Simulation summary

La1 Nb1 O6 Pb2 (space group C2/m), on the lattice of Ba2LaNbO6 by GGA-PBE -> ⟨dNN⟩ 2.180 angstrom, average distance from the Pb site to its 5 nearest neighbors 2.638 angstrom
Ga1 In1 O3 (space group Cm), +3.6% biaxial strain in the (001) plane, other dimensions held by GGA-PBEsol -> ⟨dNN⟩ 1.967 angstrom, minimum first-shell distance around In 2.023 angstrom, distance from In to its farthest first-shell neighbor 2.260 angstrom